Relaxed structures from a DFT study of the etch step (*O)3SiF + Cl2(g) → (*O)2SiClF + *OCl (Cl2 breaking the Si-O back bond) on amorphous SiO2 with 4.1 OH per nm²

They can include metastable forms, forms that only their symmetry keeps from distorting, and reference structures, such as a clean host or a free molecule. Many lattices were held, and may come from another functional. Learned potentials proposed many of the starting structures, and made any amorphous part.

A slab (2 Cl, 1 F, 11 H, 59 O and 29 Si atoms), relaxed in r2SCAN+rVV10 with the first 34 atoms held:
102
Lattice="12.0481 0 0 -0.1842 12.0409 0 0 0 27.5" pbc="T T F"
H 6.495 8.504 6
H 1.397 2.37 6.221
H 5.891 4.253 6.189
H 11.44 11.547 6.235
O 0.269 11.591 6.618
O 0.771 2.226 6.933
O 8.161 3.645 7.092
H 10.633 4.226 7.212
Si 6.606 3.958 7.436
Si 6.571 8.685 7.449
Si 0.771 0.764 7.654
O 7.192 10.182 7.743
H 2.94 4.14 7.884
Si 9.444 3.98 8.027
O 5.941 2.668 8.148
O 7.549 7.546 8.092
O 5.076 8.57 8.086
O 2.237 0.405 8.21
O 6.488 5.182 8.481
O 9.145 0.083 8.704
O 11.695 0.874 8.784
O 9.067 5.368 8.81
O 3.884 10.753 8.875
O 9.703 2.679 8.951
Si 7.654 6.183 8.968
Si 7.948 10.878 9
Si 3.326 0.06 9.347
Si 10.2 1.178 9.301
Si 4.285 9.267 9.312
O 8.806 9.659 9.647
O 2.968 8.441 9.835
O 6.863 11.426 10.101
O 5.329 9.28 10.562
O 2.308 11.819 10.685
Si 2.968 4.265 9.339
O 2.838 5.852 9.523
O 4.459 1.177 9.657
Si 5.349 2.53 9.663
O 4.371 3.773 9.972
O 1.803 3.479 10.155
O 7.386 6.444 10.541
Si 2.92 7.027 10.594
O 6.512 2.646 10.794
Cl 10.823 5.832 10.832
O 10.284 1.03 10.902
Si 9.182 9.527 11.221
O 1.593 6.993 11.496
O 4.293 6.955 11.457
O 10.647 10.112 11.467
O 11.726 3.11 11.554
Si 1.282 3.224 11.673
Si 7.05 11.484 11.718
O 9.021 3.149 11.762
O 9.05 8.024 11.754
Si 10.4 2.281 11.926
Si 5.045 8.344 11.89
Si 7.567 2.443 12.011
Si 7.757 7.086 11.979
O 7.881 0.864 12.079
O 8.132 10.368 12.109
Si 1.995 0.232 12.154
O 1.987 1.874 12.269
O 11.345 6.012 12.437
O 0.298 11.803 12.409
O 6.468 7.93 12.522
O 1.564 4.565 12.595
Si 0.944 6.078 12.642
O 5.788 11.287 12.713
O 3.989 9.093 12.849
Si 11.328 10.637 12.831
O 8.158 6.007 13.099
O 2.705 11.458 13.228
O 10.628 1.822 13.443
O -0.006 9.313 13.421
O 7.065 2.822 13.5
H 10.439 4.464 13.933
Si 3.31 10.111 13.915
O 10.262 11.276 13.885
O 1.111 6.899 14.023
Si 5.844 11.284 14.38
Si 10.177 0.715 14.533
Si 0.825 8.445 14.497
O 9.791 4.547 14.64
Si 8.85 5.857 14.557
O 2.206 9.251 14.742
H 7.943 10.515 14.767
O 6.085 0.777 14.876
O 8.624 0.998 14.856
Si 7.254 1.899 14.857
O 9.668 7.228 14.914
O 7.015 10.327 14.939
O 4.467 10.619 14.907
O 7.721 5.553 15.696
O -0.09 8.316 15.827
O 11.097 0.784 15.855
H 7.078 6.235 15.907
H 7.332 3.785 16.054
Si 10.394 8.035 16.111
O 7.161 2.833 16.15
F 9.658 9.426 16.235
H 10.897 1.452 16.515
Cl 10.211 7.062 17.864

A slab (2 Cl, 1 F, 11 H, 59 O and 29 Si atoms), relaxed in r2SCAN+rVV10 with the first 34 atoms held:
102
Lattice="12.0481 0 0 -0.1842 12.0409 0 0 0 27.5" pbc="T T F"
H 6.495 8.504 6
H 1.397 2.37 6.221
H 5.891 4.253 6.189
H 11.44 11.547 6.235
O 0.269 11.591 6.618
O 0.771 2.226 6.933
O 8.161 3.645 7.092
H 10.633 4.226 7.212
Si 6.606 3.958 7.436
Si 6.571 8.685 7.449
Si 0.771 0.764 7.654
O 7.192 10.182 7.743
H 2.94 4.14 7.884
Si 9.444 3.98 8.027
O 5.941 2.668 8.148
O 7.549 7.546 8.092
O 5.076 8.57 8.086
O 2.237 0.405 8.21
O 6.488 5.182 8.481
O 9.145 0.083 8.704
O 11.695 0.874 8.784
O 9.067 5.368 8.81
O 3.884 10.753 8.875
O 9.703 2.679 8.951
Si 7.654 6.183 8.968
Si 7.948 10.878 9
Si 3.326 0.06 9.347
Si 10.2 1.178 9.301
Si 4.285 9.267 9.312
O 8.806 9.659 9.647
O 2.968 8.441 9.835
O 6.863 11.426 10.101
O 5.329 9.28 10.562
O 2.308 11.819 10.685
Si 2.96 4.263 9.341
O 2.809 5.848 9.534
O 4.456 1.179 9.657
Si 5.344 2.534 9.663
O 4.37 3.78 9.967
O 1.806 3.461 10.157
O 7.399 6.411 10.556
Si 2.921 7.026 10.6
O 6.501 2.641 10.801
Cl 10.859 5.852 10.82
O 10.28 1.042 10.905
Si 9.198 9.515 11.213
O 4.313 6.944 11.435
O 1.625 7.014 11.541
O 10.67 10.09 11.458
O 11.725 3.106 11.555
Si 1.278 3.225 11.678
O 9.054 8.013 11.739
Si 7.065 11.47 11.715
O 9.005 3.151 11.77
Si 10.392 2.296 11.934
Si 5.042 8.338 11.875
Si 7.561 2.43 12.011
Si 7.753 7.088 11.981
O 7.882 0.854 12.074
O 8.158 10.366 12.105
Si 2.006 0.232 12.158
O 1.982 1.871 12.278
O 11.352 6.065 12.424
O 0.318 11.779 12.424
O 6.478 7.971 12.492
O 1.561 4.569 12.589
Si 0.938 6.082 12.656
O 5.811 11.257 12.72
O 3.975 9.084 12.822
Si 11.347 10.609 12.826
O 8.119 6.108 13.217
O 2.735 11.466 13.23
O 10.603 1.816 13.45
O -0.003 9.287 13.434
O 7.057 2.773 13.51
Si 3.317 10.099 13.898
O 10.276 11.246 13.877
O 1.105 6.885 14.055
Si 5.851 11.241 14.377
Si 10.183 0.682 14.518
Si 0.846 8.435 14.509
O 2.221 9.25 14.733
O 8.62 0.922 14.849
Si 8.339 6.541 14.772
O 6.093 0.719 14.908
Si 7.258 1.843 14.855
O 9.76 7.357 14.935
O 7.044 10.275 14.926
O 4.49 10.559 14.9
H 7.953 10.594 14.878
H 7.057 8.376 15.18
O 7.146 7.428 15.383
O 8.454 5.153 15.63
O 11.095 0.754 15.848
O -0.016 8.37 15.882
H 7.477 3.71 15.974
O 7.192 2.792 16.142
Si 10.471 8.115 16.163
F 9.752 9.5 16.406
H 10.864 1.379 16.537
H 8.847 5.289 16.502
Cl 10.27 7.024 17.866

A slab (2 Cl, 1 F, 11 H, 59 O and 29 Si atoms), relaxed in r2SCAN+rVV10 with the first 34 atoms held:
102
Lattice="12.0481 0 0 -0.1842 12.0409 0 0 0 27.5" pbc="T T F"
H 6.495 8.504 6
H 1.397 2.37 6.221
H 5.891 4.253 6.189
H 11.44 11.547 6.235
O 0.269 11.591 6.618
O 0.771 2.226 6.933
O 8.161 3.645 7.092
H 10.633 4.226 7.212
Si 6.606 3.958 7.436
Si 6.571 8.685 7.449
Si 0.771 0.764 7.654
O 7.192 10.182 7.743
H 2.94 4.14 7.884
Si 9.444 3.98 8.027
O 5.941 2.668 8.148
O 7.549 7.546 8.092
O 5.076 8.57 8.086
O 2.237 0.405 8.21
O 6.488 5.182 8.481
O 9.145 0.083 8.704
O 11.695 0.874 8.784
O 9.067 5.368 8.81
O 3.884 10.753 8.875
O 9.703 2.679 8.951
Si 7.654 6.183 8.968
Si 7.948 10.878 9
Si 3.326 0.06 9.347
Si 10.2 1.178 9.301
Si 4.285 9.267 9.312
O 8.806 9.659 9.647
O 2.968 8.441 9.835
O 6.863 11.426 10.101
O 5.329 9.28 10.562
O 2.308 11.819 10.685
Si 2.978 4.27 9.338
O 2.851 5.856 9.522
O 4.459 1.177 9.658
Si 5.349 2.529 9.66
O 4.38 3.776 9.973
O 1.817 3.479 10.151
O 7.388 6.441 10.54
Si 2.918 7.029 10.597
O 6.524 2.64 10.779
Cl 10.819 5.838 10.833
O 10.287 1.036 10.905
Si 9.172 9.518 11.223
O 11.735 3.114 11.525
O 1.584 6.991 11.486
O 4.284 6.962 11.47
O 10.637 10.108 11.466
Si 1.289 3.23 11.667
Si 7.048 11.492 11.715
O 9.027 3.155 11.767
O 9.044 8.02 11.762
Si 10.413 2.296 11.917
Si 5.049 8.345 11.896
Si 7.574 2.443 11.995
Si 7.758 7.068 11.986
O 7.898 0.866 12.071
O 8.117 10.362 12.113
Si 1.99 0.234 12.151
O 1.984 1.876 12.267
O 11.338 6.019 12.436
O 0.289 11.808 12.403
O 6.473 7.925 12.52
O 1.563 4.568 12.59
Si 0.934 6.08 12.636
O 5.781 11.328 12.71
Si 11.319 10.642 12.825
O 4.008 9.11 12.861
O 8.17 5.976 13.087
O 2.693 11.459 13.227
O 10.651 1.866 13.448
O -0.017 9.33 13.438
O 7.046 2.82 13.477
Si 3.31 10.12 13.921
O 10.234 11.296 13.854
O 1.116 6.908 14.012
H 10.183 4.192 14.21
Si 5.831 11.32 14.376
Si 10.188 0.739 14.511
Si 0.822 8.445 14.499
H 7.897 10.404 14.507
Si 8.716 5.864 14.618
O 2.202 9.258 14.742
O 8.635 1.028 14.838
Si 7.262 1.907 14.83
O 9.496 4.45 14.831
O 6.069 0.818 14.887
O 9.693 7.137 14.938
O 7.029 10.396 14.924
O 4.456 10.662 14.913
H 6.934 5.137 15.749
O 7.514 5.905 15.694
O 11.123 0.931 15.813
O -0.093 8.298 15.826
O 7.194 2.896 16.11
Si 10.393 7.984 16.115
F 9.661 9.384 16.208
H 8.043 3.294 16.338
H 10.993 0.349 16.565
Cl 10.238 7.06 17.895

A slab (2 Cl, 1 F, 11 H, 59 O and 29 Si atoms), relaxed in r2SCAN+rVV10 with the first 34 atoms held:
102
Lattice="12.0481 0 0 -0.1842 12.0409 0 0 0 27.5" pbc="T T F"
H 6.495 8.504 6
H 1.397 2.37 6.221
H 5.891 4.253 6.189
H 11.44 11.547 6.236
O 0.269 11.59 6.618
O 0.771 2.226 6.933
O 8.161 3.645 7.092
H 10.634 4.226 7.212
Si 6.606 3.958 7.436
Si 6.571 8.685 7.449
Si 0.771 0.764 7.654
O 7.192 10.182 7.744
H 2.94 4.14 7.884
Si 9.444 3.98 8.027
O 5.941 2.668 8.148
O 7.549 7.546 8.092
O 5.076 8.57 8.086
O 2.237 0.405 8.21
O 6.488 5.182 8.481
O 9.145 0.083 8.704
O 11.695 0.874 8.784
O 9.067 5.368 8.81
O 3.884 10.753 8.875
O 9.703 2.679 8.951
Si 7.654 6.183 8.968
Si 7.948 10.878 9
Si 3.326 0.06 9.346
Si 10.2 1.178 9.301
Si 4.285 9.267 9.312
O 8.806 9.659 9.647
O 2.968 8.441 9.835
O 6.863 11.426 10.101
O 5.329 9.28 10.562
O 2.308 11.819 10.685
Si 2.996 4.277 9.335
O 2.904 5.867 9.507
O 4.462 1.173 9.659
Si 5.357 2.522 9.664
O 4.388 3.768 9.98
O 1.819 3.511 10.148
O 7.376 6.396 10.562
Si 2.883 7.029 10.595
O 6.523 2.621 10.796
O 10.319 1.059 10.902
Si 9.202 9.494 11.207
O 1.495 6.931 11.413
O 11.738 3.182 11.518
O 4.217 6.988 11.527
O 10.673 10.068 11.456
O 9.034 3.163 11.744
Si 1.298 3.258 11.665
O 9.063 7.974 11.691
Si 7.089 11.474 11.713
Si 10.432 2.328 11.913
Si 5.008 8.373 11.896
Si 7.6 2.427 11.992
Si 7.729 7.099 11.976
O 7.932 0.851 12.06
O 8.161 10.345 12.104
Si 2.01 0.252 12.151
O 1.969 1.887 12.253
O 0.331 11.771 12.409
O 6.459 7.999 12.472
O 1.657 4.563 12.606
O 11.41 5.945 12.582
Si 1.018 6.067 12.688
O 5.838 11.299 12.731
O 3.978 9.164 12.848
Si 11.37 10.595 12.81
O 2.755 11.541 13.245
O 8.062 6.177 13.267
O 10.66 1.809 13.415
O 0.05 9.278 13.399
O 7.114 2.788 13.494
Cl 10.906 5.003 13.898
Si 3.334 10.183 13.929
O 10.305 11.235 13.867
O 1.365 6.97 13.991
Si 5.884 11.297 14.387
Si 10.239 0.685 14.492
Si 0.923 8.462 14.486
O 8.682 0.943 14.837
Si 7.331 1.878 14.847
Si 8.214 6.679 14.812
O 2.228 9.366 14.785
H 7.984 10.593 14.827
O 6.152 0.771 14.922
O 7.066 10.318 14.937
O 4.515 10.64 14.922
O 9.573 7.601 14.966
H 6.918 8.475 15.204
O 6.961 7.516 15.37
O 8.367 5.322 15.718
O 11.169 0.764 15.809
O -0.009 8.282 15.801
H 7.544 3.772 15.951
O 7.304 2.841 16.124
Si 10.472 8.212 16.15
H 10.93 1.366 16.516
F 9.949 9.666 16.475
H 8.647 5.509 16.624
Cl 10.247 7.104 17.843
